Computed values

GaRh₅Ca₂P₂ in P4/mbm | DFT-r2SCAN | ρλ product along the least favorable axis: 61.8 ×10⁻¹⁶ Ω m²
Zn2Sn3O8 in P63mc | DFT-r2SCAN | ⟨V_Bader⟩(Zn): 10.1 Å3 | ⟨V_Bader⟩(Sn): 10.1 Å3 | ⟨V_Bader⟩(O): 13.4 Å3
InCo₂Sm₆ in Immm | DFT-r2SCAN | B0: 48 GPa
GeSe in R3̄m | r²SCAN+rVV10 | spectral reflectance R(λ) at 450 nm: 41 % | spectral reflectance R(λ) at 550 nm: 43 % | spectral reflectance R(λ) at 633 nm: 44 % | spectral reflectance R(λ) at 650 nm: 43 %